First-principles data

According to ωB97M-V/SMD//B3LYP-D4, the oxidative attack of aqueous HO2⁻ on the Si–Sn bond of the SiF3–SnH3 cluster model of SiGeSn (extra explicit H2O: 3, etchant: 1 mol/L, reaction type: multistep oxidation) (remark: this method missed its lab check) has a Gibbs energy of the fourth intermediate relative to the separated reactants (with the bond broken and a new group on the center, 25 °C) of -44.9 kJ/mol, a Gibbs energy of the fifth transition state relative to the separated reactants (H transfer, 25 °C) of -33.9 kJ/mol, a Gibbs energy of the fifth intermediate relative to the separated reactants (with the bond broken and a new group on the center, 25 °C) of -45.8 kJ/mol, a Gibbs energy of the sixth transition state relative to the separated reactants (Si-Sn forms, 25 °C) of -26.2 kJ/mol, a Gibbs energy of the sixth intermediate relative to the separated reactants (adduct, 25 °C) of -41.8 kJ/mol and a Gibbs energy of the seventh transition state relative to the separated reactants (Si-O breaks, 25 °C) of -40.4 kJ/mol.
At the HSE06 level, the point defect Cu_Ga in beta-gallium sesquioxide (charge +1, spin 3/2, on the Ga site with 6 O at a mean 2.00 Å, about Cs symmetry, nucleus: O with 3 Ga at 1.88 to 2.10 Å and 1 Cu at 1.94 Å, 1.94 Å from the atom with the most spin) shows a principal ¹⁷O hyperfine value (smallest in size) of -7.91 MHz, a principal ¹⁷O hyperfine value (middle in size) of -7.97 MHz, a principal ¹⁷O hyperfine value (largest in size) of -43.2 MHz and a core-polarization part of the isotropic ¹⁷O hyperfine coupling of 9.61 MHz.